Calculations on VSnSe3Te in C2/m, no. 12 (same cell size and shape as VPtSe3Te) with r²SCAN+rVV10 yield a total magnetic moment per atom of 0.26 μ_B/atom.

Calculations on the Ru-Pt compound Ru2Pt in P-3m1, no. 164 (at 20 gigapascals) with DFT (LDA) yield a total magnetic moment per atom of 0.30 μ_B/atom.

With DFT-PBEsol, we obtain for the barium iridium nickel oxide Ba2IrNiO6 in Fm-3m, no. 225 (remark: doubtful) a wavenumber of the lowest-lying optical phonon at the Brillouin zone centre (negative if imaginary) of 118.1 1/cm.

Calculations on TaTiVZrS8 in P2/m, no. 10 with r²SCAN+D3(BJ) yield a density ρ of 4.341 g/cc, a mean NN distance of 2.442 Å, a unit-cell parameter a of 6.020 Å, a lattice parameter b of 3.461 Å, a c-axis length of 11.52 Å and an angle β between the conventional lattice vectors a and c of 90.03 deg.

Calculations on the yttrium scandium gold silicide YScAu2Si2 in P3m1, no. 156 (at 12 gigapascals) with MACE-MPA-0 (machine-learned potential) yield a V/N of 17.3 A^3/atom.

Calculations on platinum(II) sulfide (PtS) in P63mc, no. 186 with rSCAN (remark: doubtful: it includes the strain energy of another functional's geometry) yield a ΔE (vs. P42/mmc phase) of 519.0 meV/atom.

Calculations on W2SSe2Te in P3m1, no. 156 ((0001) plane strained biaxially by +1.6%) with HSE06+D3 yield a V/N of 21.2 A^3/atom.

With SevenNet-l3i5 (machine-learned potential), we obtain for BiNbO4 in C2/c (-1.5% biaxial strain in the (010) plane) a strain energy Es of 4.495 meV/atom and a mean biaxial stress (tension positive) of -3.560 GPa.

With HISS, we obtain for the Mn-Fe-Co-Pd compound Mn3Fe7Co2Pd2 in P4mm, no. 99 (same cell size and shape as Mn3Fe7Pt2Pd2) a mean density of states in a window of roughly ±0.4 eV centred on EF of 0.350 states/eV per atom, a spin polarization around the Fermi energy of -44.08 % and a max. atomic spin moment ms of 3.872 Bohr magnetons.

With SevenNet-0 (machine-learned potential), we obtain for the Mn-Ir compound Mn5Ir in Amm2, no. 38 (remark: doubtful: it relaxed to a cell whose proportions differ from the given one's by over 8%; without LO-TO splitting) a highest-frequency Γ mode without LO–TO splitting of 302 1/cm.

Calculations on Ga7AlN8 in Cm with mBJ yield an electron effective mass of 0.25 mₑ.

Calculations on the cadmium manganese selenide CdMnSe2 in Cm, no. 8 with DFT-r2SCAN yield a shortest Mn nearest-neighbour distance of 2.538 Å and a longest Mn bond length in the first coordination shell of 2.569 Å.

Calculations on Al2SeSCl2 in Pm, no. 6 (uniaxial [010] strain of +2.4%) with TASK yield a theoretical band gap of 5.01 eV.

With DFT-HSE06, we obtain for magnesium cyanamide (MgCN2) in R-3m, no. 166 ((11-20) plane strained biaxially by -1.5%, remaining dimensions unchanged) a mean NN distance of 1.452 Å, a shortest Mg nearest-neighbour distance of 2.164 Å and a longest Mg bond length in the first coordination shell of 2.180 Å.

Calculations on Co7Ni5 in Pmm2 with DFT-HSE06 (remark: doubtful: it includes the strain energy of another functional's geometry) yield an E_form of -0.09 eV per atom.

Calculations on tetradymite-type Bi2Te2Se in R-3m (-1.5% uniaxial strain along [1-100]) with DFT (LDA) yield a strain energy Es of 1.291 meV/atom and a σ (uniaxial, tension positive) of -0.881 GPa.